1. amorphous InGaZnO4 of low density (5.53 g/cm³), Ga atom (neighbours O at 1.82, 1.84 and 1.87 Å; H at 1.62 Å; nearest metal Ga at 3.06 Å; 1.62 Å from the defect) at an O vacancy holding two H (charge +2; as one H on metal and a hydroxyl; the missing O was bonded to 3 In and 1 Ga; nearest metals Ga at 1.9 Å, In at 2.3 Å, In at 2.4 Å, In at 2.6 Å and In at 3.5 Å): LAK on r²SCAN geometries (remark: such values missed their lab check; a learned potential made the glass; includes a lasting rearrangement of the glass) quadrupole coupling C_Q of ⁷¹Ga 7.5 MHz, field-gradient asymmetry η 0.50